Computed values

crystal  system  theory  remark  result
Si0.5Ge0.5(100), with OH on each dimer's Si and H on its Ge, on alternate sides of the row  reaction BuSH → SBu* + H* (by S-H scission, opening one of the surface's Si-Ge bonds; BuSH = butanethiol), 1.22 nm² supercell  optB88-vdW//r²SCAN+rVV10  not checked against measurements; one random arrangement of the alloy  reaction energy (from the separated reactants to the adsorbed products) -0.87 eV
reaction SiN(C(CH3)(NCH(CH3)2))(CH(CH3)2)* → iPr-amd* + Si* on Ni-terminated δ-Ni2Si(100) (axes b < a < c)  iPr-amd: N,N'-diisopropylacetamidinate  rev-vdW-DF2  not checked against measurements; the surface itself rearranges  reaction energy (each species adsorbed separately) 0.21 eV
surface step AlH(CH3)2* + RhCl(PF3)2* → AlH(CH3)2Cl* + Rh(PF3)2* on the Al/Rh-terminated (110) face of RhAl  -  r²SCAN+rVV10//rev-vdW-DF2  this method puts whole depositions too far uphill; a bond is so stretched that an adsorbate may be little more than its pieces  reaction energy (each species adsorbed separately) -0.99 eV
HfO$_{2}$ in the amorphous state  reaction Hf-O + HBr → Hf-Br + H-O of one molecule with one Hf-O bond, minimum from a search over such bonds  r²SCAN on r²SCAN+rVV10 geometries  the same calculation in r2SCAN+rVV10 missed its lab check on reaction energies; a learned potential made the glass; the search is unsure in glasses with a metal  reaction energy (from the free gas and the empty glass, negative if favourable) 0.22 eV
H$_{2}$O* + F* -> HF* + OH* on Rh (211)  -  rev-vdW-DF2  not checked against measurements  reaction energy (each species adsorbed separately) 0.15 eV
clean (111) surface of copper  reaction PhNMe2 → C8H10N* + H* (by C-H scission; PhNMe2 = N,N-dimethylaniline), 0.88 nm² supercell  optB88-vdW//r²SCAN+rVV10  not checked against measurements  reaction energy (from the separated reactants to the adsorbed products, with the surface annealed) -0.42 eV
elementary step CF$_{2}$CO* + * → CF$_{2}$* + CO* on Ir(211)  -  r²SCAN+rVV10//rev-vdW-DF2  not checked against measurements  reaction energy (each species adsorbed separately) -1.66 eV
reaction Si(CH3)3(N(C(CH3)(NCH(CH3)2))(CH(CH3)2))* → iPr-amd* + Si(CH3)3* on Co(0001)  iPr-amd: N,N'-diisopropylacetamidinate  r²SCAN+rVV10//rev-vdW-DF2  not checked against measurements  reaction energy (each species adsorbed separately) -1.33 eV
the reaction (EtCp)* + O* → cyclo[C(CH2CH2)CHCHCHCH]* + OH* on Mo(110)  -  optB88-vdW//rev-vdW-DF2  not checked against measurements  reaction energy (each species adsorbed separately) 0.64 eV
pristine TiN(100)  reaction RuO4 → RuO3* + O* at a full inhibitor layer of 1,3-dimethylimidazol-2-ylidene (bound by IMe → C5H7N2* + ½ H2; 3.4 per nm²), 1.78 nm² supercell  r²SCAN+rVV10  not checked against measurements; its electronic state is in doubt; other bonds change too  reaction energy (from the separated reactants to the adsorbed products) -6.31 eV
bond-switching model of amorphous SiO$_{2}$ at normal density  reaction Si-O + HF → Si-F + H-O of one molecule with one Si-O bond, single site chosen for a low-energy product: bond length 1.64 Å, Si under attack with 4 O neighbors, departing O with 2 Si neighbors and a bond angle of 143°  PBE0-D3(BJ) on r²SCAN+rVV10 geometries  the same calculation in r2SCAN+rVV10 missed its lab check on reaction energies; the glass is a bond-switching model  reaction energy (from the free gas and the empty glass, negative if favourable) -1.15 eV
amorphous TiO2 with 4.1 OH per nm²  reaction Ru(tmm)(CO)3 → Ru(tmm)(CO)2* + CO (Ru(tmm)(CO)3 = tricarbonyl(trimethylenemethane)ruthenium) at a full inhibitor layer of butanethiol (bound by BuSH + OH* → C4H9S* + H2O; 2.7 per nm²), less one molecule per cell,, 1.46 nm² cell  r²SCAN+rVV10  not checked against measurements; one patch of a glass that a learned potential made  reaction energy (from the separated reactants to the adsorbed products) 0.84 eV; reaction energy (from the separated reactants to the separated products) 0.97 eV
surface reaction Al(CH$_{3}$)$_{2}$* + TiBr$_{4}$* → Al(CH$_{3}$)$_{2}$Br* + TiBr$_{3}$* on the Al-terminated γ-TiAl(110) surface  -  RPBE//rev-vdW-DF2  this method puts whole depositions too far uphill; may include the slab's own magnetism  reaction energy (each species adsorbed separately) -0.15 eV
AlClF$_{2}$_ads → AlF$_{2}$_ads + Cl_ads on aluminum-terminated Al$_{3}$Ti(110)  -  RPBE//rev-vdW-DF2  this method puts whole depositions too far uphill  reaction energy (each species adsorbed separately) 0.35 eV
reaction Mo((CH3)3CNH)(NH2)* → Mo((CH3)3CN)(NH2)* + H* on Mo/N-terminated β-Mo2N(001)  -  rev-vdW-DF2  this method puts whole depositions too far uphill; the program warned about an electronic state  reaction energy (each species adsorbed separately) -0.53 eV
Si$_{4}$O$_{5}$N$_{2}$ in the amorphous state  reaction Si-N + H2O → Si-OH + H-N of one molecule with one Si-N bond, one 1.75 Å Si-N bond singled out for a low TS, attacked Si center bearing 2 O and 2 N, outgoing N attached to 3 Si with its other bonds 115° and 129° from the one that breaks  rev-vdW-DF2 on r²SCAN+rVV10 geometries  the same calculation in r2SCAN+rVV10 missed its lab check on reaction energies; a learned potential made the glass; the attacked bond doesn't fully break  reaction energy (from the free gas and the empty glass, negative if favourable) -0.32 eV
the reaction acac* + N2H4* → Hacac* + NH2NH* on Ru(10-15)  Hacac: acetylacetone (enol), acac: acetylacetonate  r²SCAN+rVV10//rev-vdW-DF2  not checked against measurements  reaction energy (each species adsorbed separately) 0.04 eV
non-crystalline Al$_{2}$O$_{3}$ with 7.2 surface OH groups per square nanometer  reaction Mo(C6H6)2 → Mo(C6H6)* + C6H6 at a full inhibitor layer of aniline (bound by aniline + OH* → C6H6N* + H2O; 4.5 per nm²), less one molecule per cell,, 1.11 nm² supercell  r²SCAN+rVV10  not checked against measurements; a structure isn't fully relaxed; one patch of a glass that a learned potential made; the slab has a lower form  reaction energy (from the separated reactants to the separated products) 1.54 eV
otherwise H-saturated Ge(110)  reaction SnCl4(g) → SnCl3* + Cl* (dissociative adsorption) at two bonded surface atoms (bare Ge and bare Ge), 1.36 nm² surface cell  RPBE//r²SCAN+rVV10  not checked against measurements  reaction energy (from the separated reactants to the product) -1.09 eV
the reaction Sc(Me-amd)Cp2* → ScCp2* + Me-amd* on Al/Sc-terminated Al3Sc(111)  Me-amd: N,N'-dimethylacetamidinate  RPBE//rev-vdW-DF2  this method puts whole depositions too far uphill  reaction energy (each species adsorbed separately) 0.57 eV
the reaction CO2* → CO* + O* on Al/Co-terminated CoAl(110)  -  rev-vdW-DF2  not checked against measurements  reaction energy (each species adsorbed separately) -1.40 eV
SiN:H (amorphous, H content 20 at.%, model Si$_{44}$N$_{62}$H$_{26}$)  reaction Si-H + CH3OH → Si-OCH3 + H2 of one molecule with one Si-H bond, minimum from a search over such bonds  r²SCAN+rVV10  this method missed its lab check on reaction energies; the glass is a bond-switching model  reaction energy (from the free gas and the empty glass, with the by-product removed to the gas, negative if favourable) -1.57 eV
the reaction EtCpH* → (EtCp)* + H* on Al/Ni-terminated NiAl(110)  EtCpH: 1-ethylcyclopentadiene  RPBE//rev-vdW-DF2  not checked against measurements  reaction energy (each species adsorbed separately) 0.10 eV
surface reaction CH$_{3}$F_ads → CH$_{3}$_ads + F_ads on NiSi(111), Ni/Si termination  -  r²SCAN+rVV10//rev-vdW-DF2  not checked against measurements  reaction energy (each species adsorbed separately) -3.46 eV
CH$_{3}$CCH$_{2}$_ads → CH$_{2}$CCH$_{2}$_ads + H_ads on silicon-terminated tetragonal WSi$_{2}$(112)  -  optB88-vdW//rev-vdW-DF2  not checked against measurements  reaction energy (each species adsorbed separately) 0.08 eV
reaction star-C4* → CCC* + C* on Al-terminated θ-CuAl2(001)  star-C4: three bare carbon atoms around a fourth  optB88-vdW//rev-vdW-DF2  not checked against measurements; the surface itself rearranges  reaction energy (each species adsorbed separately) -1.08 eV
reaction Si$_{2}$H$_{6}$* + Br* → SiH$_{3}$SiH$_{2}$* + HBr* on Si-terminated tetragonal MoSi$_{2}$(112)  -  rev-vdW-DF2  not checked against measurements  reaction energy (each species adsorbed separately) 0.63 eV
elementary step W(C$_{2}$H$_{4}$)F$_{5}$* + * → WF$_{5}$* + C$_{2}$H$_{4}$* on W(110)  -  rev-vdW-DF2  this method puts whole depositions too far uphill; a bond is so stretched that an adsorbate may be little more than its pieces  reaction energy (each species adsorbed separately) -1.15 eV
hydrogen-terminated Si(001)-2×1 surface with SB steps in the non-rebonded configuration  reaction Cl(g) + H* → HCl(g) (abstraction by a radical) at a surface Si atom at a step's edge, 4.73 nm² surface cell  r²SCAN+rVV10  not checked against measurements; other bonds change too  reaction energy (from the separated reactants to the separated products) -1.13 eV; reaction energy (from the separated reactants to the adsorbed products, before desorption) -1.37 eV; desorption energy of the gaseous product 0.24 eV
SiHI$_{3}$_ads → SiI$_{3}$_ads + H_ads on silicon-terminated Mo$_{3}$Si(110)  -  RPBE//rev-vdW-DF2  not checked against measurements  reaction energy (each species adsorbed separately) -0.30 eV
amorphous SiBCN with 8% H (modelled as Si28B24N54C8H10)  reaction B-C + NH3 → B-NH2 + H-C of one molecule with one B-C bond, at one 1.57 Å bond picked as typical, with the attacked B bonded to 2 N and 1 C, and the leaving C to 2 B and 2 Si at angles of 108°, 113° and 114° to the bond  PBE0-D3(BJ) on r²SCAN+rVV10 geometries  the same calculation in r2SCAN+rVV10 missed its lab check on reaction energies; the glass is a bond-switching model; this glass's gap and easiest reactions may be those of defects  reaction energy (from the free gas and the empty glass, negative if favourable) -0.09 eV
Si(111), with one F on each top Si atom  etch step (*Si)3SiF + H(g) → (*Si)2SiHF + *Si• (H• breaking the Si-Si back bond), 1.15 nm² cell  HSE06-D3(BJ)//r²SCAN+rVV10 with a CCSD(T) cluster correction  not checked against measurements; its electronic state is in doubt  reaction energy (from the separated reactants to the product) -0.82 eV